{"formula": "MoCoNi2", "sg": "#63", "case": "(001) surface plane, 8.3 Å thin film", "xc": "r2SCAN meta-GGA", "WF [eV]": 5.1}
{"formula": "CdAs2 (cadmium diarsenide)", "sg": "#92", "case": "(001) surface plane, 20.6 Å thin film", "xc": "r²SCAN+D3(BJ)", "electron affinity χ [eV]": 3.4}
{"formula": "TiS3 (titanium trisulfide)", "sg": "#11", "case": "iridium incorporated on the sulfur sublattice (Ir_S) (site 2 of 3), 1 out of 24", "experimental value": "undoped TiS3 (P21/m): band gap = 1.3 eV", "xc": "DFT-LDA", "remark": "doubtful: the moment doesn't fit the electron count, so bands are partly filled on this k-mesh", "calculated maximum bandgap in the neighbourhood of the Fermi energy [eV]": 0.209, "calculated HOMO-LUMO energy gap ΔEHL [eV]": 0.000}
{"formula": "LaYPt2", "sg": "Amm2", "case": "(010) surface, 5.7 Å film", "xc": "HSE06 hybrid DFT", "electronic density of states near the Fermi level (within about 0.2 eV) [states/eV per atom]": 0.640}
{"formula": "Pd4Au3Al", "sg": "#139", "case": "neutral gold on the aluminum site (Au_Al), 32-atom host supercell", "xc": "r2SCAN meta-GGA", "electronic density of states near the Fermi level (within about 0.4 eV) [states/eV per atom]": 0.449}
{"formula": "Sc2MnNiO6", "sg": "#14", "case": "(010) surface plane, 8.0 Å thin film", "xc": "r²SCAN+rVV10", "remark": "not the ground state; doubtful: it includes the strain energy of another functional's geometry", "surface energy γ [J/m²]": 2.0}
{"formula": "Ti2Fe3Sb2", "sg": "R3m", "case": "neutral H interstitial, 28-atom cell", "xc": "r2SCAN meta-GGA", "remark": "doubtful: the moment doesn't fit the electron count, so bands are partly filled on this k-mesh", "calculated HOMO-LUMO energy gap ΔEHL [eV]": 0.000}
{"formula": "Co3Si7", "sg": "#229", "xc": "GGA-PBEsol", "Voigt–Reuss–Hill shear modulus [GPa]": 118.7, "Young's modulus E in the Hill approximation [GPa]": 294.0, "second-order elastic constant C11 [GPa]": 355.9, "second-order elastic constant C12 [GPa]": 102.4, "second-order elastic constant C44 [GPa]": 113.7}
{"formula": "Rb2MgHF3", "sg": "#71", "case": "(100) surface plane, 4.0 Å thin film", "xc": "r²SCAN+rVV10", "surface energy γ [J/m²]": 0.4}
{"formula": "Si2S3Se", "sg": "Cm", "case": "As substituting for S (site 2 of 3), 1 in 24", "xc": "r²SCAN+D3(BJ)", "substitution energy E_sub [eV]": 2.2}
{"formula": "Pd25Ge9", "sg": "P-3", "case": "Pt substituting for Pd (next to 3 Ge and 9 Pd), 1 in 25", "xc": "HISS", "electronic density of states near the Fermi level (within about 0.4 eV) [states/eV per atom]": 0.310}
{"formula": "V3AsN", "sg": "#63", "case": "oxygen incorporated on the nitrogen sublattice (O_N), 1 out of 6", "xc": "HSE06 hybrid DFT", "electronic density of states near the Fermi level (within about 0.4 eV) [states/eV per atom]": 0.481}
{"formula": "Nb2Pd", "sg": "#129", "case": "tantalum incorporated on the niobium sublattice (Ta_Nb) (next to 13 Nb and 1 Pd), 1 out of 16", "xc": "rev-vdW-DF2", "electronic density of states near the Fermi level (within about 0.4 eV) [states/eV per atom]": 0.836}
{"formula": "AgInSe2O8", "sg": "#12", "xc": "GGA-PBEsol", "formation energy from the elements [eV per atom]": -0.8}
{"formula": "MnP-type zirconium monotelluride", "sg": "#62", "case": "(110) surface plane, 10.0 Å thin film", "xc": "r²SCAN+D3(BJ)-ATM+SOC", "remark": "doubtful: it includes the strain energy of another functional's geometry", "surface energy γ [J/m²]": 1.4}
{"formula": "ordered Mg0.4Cd0.4Zn0.2S", "sg": "#8", "case": "copper incorporated on the zinc sublattice (Cu_Zn), 1 out of 5", "xc": "HSE06 hybrid DFT", "substitution energy E_sub [eV]": 2.0}
{"formula": "La2Pd2Cu", "sg": "#71", "case": "(100) surface plane, 6.8 Å thin film", "xc": "r2SCAN meta-GGA", "WF [eV]": 3.0}
{"formula": "HfPt2Si2", "sg": "#139", "case": "(100) surface plane, 7.9 Å thin film", "xc": "HSE06 hybrid DFT", "remark": "doubtful: it includes the strain energy of another functional's geometry", "surface energy γ [J/m²]": 1.5}
{"formula": "HfSHBr", "sg": "#160", "case": "2D sheet, thickness 1 layer", "xc": "DFT-LDA", "conduction-band effective mass [mₑ]": 2.10}
{"formula": "BaRhPdBi2", "sg": "P21/m", "xc": "rMS-RPBEl", "electronic density of states near the Fermi level (within about 0.2 eV) [states/eV per atom]": 0.594}
{"formula": "BaGeAs", "case": "(11-20) surface slab, about 9 Å thick, with phosphorus in place of the outermost arsenic", "xc": "LDA+SOC", "electronic density of states near the Fermi level (within about 0.2 eV) [states/eV per atom]": 0.346}
{"formula": "ordered MgSiP0.5As1.5", "sg": "#5", "case": "germanium incorporated on the phosphorus sublattice (Ge_P), 1 out of 4", "xc": "DD-RSH-CAM", "calculated HOMO-LUMO energy gap ΔEHL [eV]": 0.920, "cell spin magnetic moment [μB]": 1, "largest on-site spin moment [μB]": 0.242}
{"formula": "NiCu8", "sg": "#139", "xc": "MEAM (force field)", "average volume per atom [Å^3/atom]": 12}
{"formula": "WTiMo2S8", "sg": "#44", "case": "neutral missing molybdenum atom (v_Mo), 24-atom host supercell", "xc": "HSE06+D3(BJ)", "remark": "doubtful: the cell, or its vacuum, may be too small for this result", "electronic density of states near the Fermi level (within about 0.4 eV) [states/eV per atom]": 0.264}
{"formula": "ordered Hf0.25Ti0.75N", "sg": "#139", "xc": "GGA-PBEsol", "electronic density of states near the Fermi level (within about 0.4 eV) [states/eV per atom]": 0.420}
{"formula": "UPtIn", "sg": "#189", "case": "(10-10) surface plane, 6.3 Å thin film", "xc": "DFT-LDA", "calculated VBM–CBM gap [eV]": 0.0}
{"formula": "Fe3PtPd2", "sg": "Pmmm", "xc": "GGA-PBEsol", "aggregate compressional wave velocity VP [km/s]": 5.270, "polycrystalline transverse sound velocity [km/s]": 2.827, "θD from elastic constants [K]": 396.9}
{"formula": "RuPtP", "sg": "#216", "case": "(110) surface plane, 15.7 Å thin film", "xc": "HSE06 hybrid DFT", "remark": "doubtful: it includes the strain energy of another functional's geometry", "surface energy γ [J/m²]": 1.8}
{"formula": "ordered CdS0.625Se0.125Te0.25", "sg": "#25", "case": "phosphorus incorporated on the tellurium sublattice (P_Te), 1 out of 4", "xc": "r2SCAN meta-GGA", "remark": "doubtful: the moment doesn't fit the electron count, so bands are partly filled on this k-mesh", "cell spin magnetic moment [μB]": 0.888, "largest on-site spin moment [μB]": 0.230}
{"formula": "Rb5H3Cl2", "sg": "#12", "xc": "HSE06 hybrid DFT", "average volume per atom [Å^3/atom]": 31}
{"formula": "La5CoSn", "sg": "#123", "case": "neutral tin on the cobalt site (Sn_Co), 28-atom simulation cell, with respect to the elemental phases", "xc": "HSE06 hybrid DFT", "remark": "doubtful: it includes the strain energy of another functional's geometry", "formation energy E_f [eV]": -2.0}
{"formula": "CsAg2Br2Cl", "sg": "#40", "xc": "HSE06@PBE", "calculated VBM–CBM gap [eV]": 3.4}